Simulation summary

When Hf₃SnS₈ (P3̄m1, no. 164) is calculated with rVV10, the ρ_calc is 5.484 g cm⁻³, the ⟨dNN⟩ is 2.581 angstrom, the length of lattice vector a is 3.684 angstrom, the lattice parameter c is 23.45 angstrom and the average Sn-site bond length (6 nearest neighbors) is 2.607 angstrom.